1. hexagonal TaCsS₃ in P6₃mc: r²SCAN+rVV10 minimum Ta–S interatomic distance 2.32 angstrom, minimum Cs–S interatomic distance 3.64 angstrom
2. tetragonal Ag₂ScSb in P4/mmm: r²SCAN Ag–Ag nearest-neighbor distance 2.90 angstrom, minimum Sc–Sb interatomic distance 2.90 angstrom
3. BaNpTcO6 in P312: r²SCAN+U minimum Tc–O interatomic distance 2.01 angstrom, minimum Np–O interatomic distance 2.08 angstrom, minimum Ba–O interatomic distance 2.69 angstrom
4. tetragonal BiRh₄Ba₂Sb₃ in P4̄m2: r²SCAN minimum Rh–Sb interatomic distance 2.68 angstrom, minimum Rh–Bi interatomic distance 2.72 angstrom, minimum Ba–Rh interatomic distance 3.52 angstrom
5. orthorhombic CrCs₅Cl₈ in Cmmm: r²SCAN+U+rVV10 minimum Cr–Cl interatomic distance 2.38 angstrom, minimum Cs–Cl interatomic distance 3.39 angstrom
6. tetragonal PtPdLaSi₂ in P4/nmm: r²SCAN minimum Pt–Si interatomic distance 2.46 angstrom, minimum Pd–Si interatomic distance 2.50 angstrom, minimum La–Si interatomic distance 3.24 angstrom
7. monoclinic GeV₂S₄ in C2/m: r²SCAN minimum V–S interatomic distance 2.36 angstrom, minimum Ge–S interatomic distance 2.63 angstrom
8. triclinic C₂₀H₁₄ClFeNO₂ in P1̄: r²SCAN+rVV10 minimum H–C interatomic distance 1.08 angstrom, minimum C–O interatomic distance 1.21 angstrom, C–C nearest-neighbor distance 1.35 angstrom, minimum N–C interatomic distance 1.40 angstrom, minimum C–Cl interatomic distance 1.74 angstrom, minimum Fe–C interatomic distance 2.02 angstrom
9. GdCu4Tl in F-43m: r²SCAN Cu–Cu nearest-neighbor distance 2.55 angstrom, minimum Cu–Tl interatomic distance 3.00 angstrom, minimum Gd–Cu interatomic distance 3.00 angstrom
10. monoclinic Ag₃Ba₆Ge₅ in Cm: r²SCAN Ge–Ge nearest-neighbor distance 2.59 angstrom, minimum Ag–Ge interatomic distance 2.82 angstrom, minimum Ba–Ag interatomic distance 3.32 angstrom, minimum Ba–Ge interatomic distance 3.36 angstrom
11. cubic TlNaRb₂F₆ in Fm3̄m: r²SCAN minimum Tl–F interatomic distance 2.16 angstrom, minimum Na–F interatomic distance 2.23 angstrom, minimum Rb–F interatomic distance 3.11 angstrom
12. orthorhombic Zn₄RhSr in Pmma: r²SCAN minimum Rh–Zn interatomic distance 2.44 angstrom, minimum Sr–Rh interatomic distance 2.96 angstrom
13. orthorhombic Pd₄YAs₂ in Cmmm: r²SCAN minimum Pd–As interatomic distance 2.42 angstrom, minimum Y–Pd interatomic distance 3.16 angstrom
14. Li3Al2VO6 in C2/m: r²SCAN+U minimum Al–O interatomic distance 1.92 angstrom, minimum V–O interatomic distance 2.01 angstrom, minimum Li–O interatomic distance 2.05 angstrom
15. HfPt3Zn2 in P-3m1: r²SCAN minimum Pt–Zn interatomic distance 2.55 angstrom, minimum Hf–Pt interatomic distance 2.74 angstrom
16. SrNb4Se8 in C2/m: r²SCAN+rVV10 minimum Nb–Se interatomic distance 2.56 angstrom, minimum Sr–Se interatomic distance 2.99 angstrom
17. rhombohedral MnCoTe₆ in R3̄: r²SCAN minimum Co–Te interatomic distance 2.55 angstrom, minimum Mn–Te interatomic distance 2.85 angstrom
18. orthorhombic ZnPt₂Pd₃ in Cmmm: r²SCAN minimum Pd–Zn interatomic distance 2.70 angstrom, minimum Pd–Pt interatomic distance 2.73 angstrom
19. orthorhombic InPbCsF₆ in Imma: r²SCAN minimum In–F interatomic distance 2.06 angstrom, minimum Pb–F interatomic distance 2.39 angstrom, minimum Cs–F interatomic distance 3.09 angstrom
20. RbKReBr6 in P-31c: r²SCAN+rVV10 minimum Re–Br interatomic distance 2.52 angstrom, minimum K–Br interatomic distance 3.29 angstrom, minimum Rb–Br interatomic distance 3.40 angstrom
21. monoclinic Au₂PtIrLa₄ in P2/m: r²SCAN minimum La–Ir interatomic distance 2.90 angstrom, minimum La–Pt interatomic distance 2.97 angstrom, minimum La–Au interatomic distance 3.13 angstrom
22. cubic SnAgLi₂ in Fm3̄m: r²SCAN minimum Li–Ag interatomic distance 2.81 angstrom, minimum Li–Sn interatomic distance 2.81 angstrom
23. MnCoZn2 in I4/mmm: r²SCAN minimum Mn–Co interatomic distance 2.58 angstrom, Zn–Zn nearest-neighbor distance 2.58 angstrom
24. Mg4RhPtGe2 in P-6m2: r²SCAN minimum Pt–Ge interatomic distance 2.49 angstrom, minimum Rh–Ge interatomic distance 2.49 angstrom, Mg–Mg nearest-neighbor distance 2.81 angstrom, minimum Mg–Rh interatomic distance 2.85 angstrom
25. tetragonal InSr in I4/mmm: r²SCAN In–In nearest-neighbor distance 3.20 angstrom, minimum Sr–In interatomic distance 3.49 angstrom
26. monoclinic ZrMn₂F₈ in C2/m: r²SCAN+U minimum Zr–F interatomic distance 2.00 angstrom, minimum Mn–F interatomic distance 2.09 angstrom
27. orthorhombic CuYFrS₃ in Cmcm: r²SCAN+rVV10 minimum Cu–S interatomic distance 2.28 angstrom, minimum Y–S interatomic distance 2.70 angstrom, minimum Fr–S interatomic distance 3.63 angstrom
28. tetragonal Al₄ZnPt₃Ca₂ in P4̄m2: r²SCAN minimum Pt–Al interatomic distance 2.50 angstrom, minimum Zn–Al interatomic distance 2.53 angstrom, minimum Ca–Al interatomic distance 3.22 angstrom
29. MgFe2Al9 in P6/mmm: r²SCAN minimum Fe–Al interatomic distance 2.38 angstrom, Mg–Mg nearest-neighbor distance 3.27 angstrom
30. orthorhombic RhFe₅Ti₆ in Cmmm: r²SCAN minimum Ti–Fe interatomic distance 2.55 angstrom, minimum Ti–Rh interatomic distance 2.62 angstrom
31. tetragonal Pd₄MgBa₂Ge₃ in P4̄m2: r²SCAN minimum Pd–Ge interatomic distance 2.56 angstrom, minimum Mg–Pd interatomic distance 2.65 angstrom, minimum Ba–Pd interatomic distance 3.42 angstrom
32. monoclinic In₃Ni₂Ba₂ in C2/m: r²SCAN minimum Ni–In interatomic distance 2.64 angstrom, minimum Ba–Ni interatomic distance 3.17 angstrom